Q: What does r²SCAN give for BaPtGe (barium platinum germanide) in P2_13 (temperature: 1480, phases: melt)?
A: The ρ_liq (1480 K, AIMD) is 7.25 g/cm^3, the average atomic diffusion coefficient in the melt at 1480 K from ab initio molecular dynamics is 1.9 10⁻⁵ cm²/s and the AIMD DOS at E_F of the melt at 1480 K is 0.50 per eV and atom.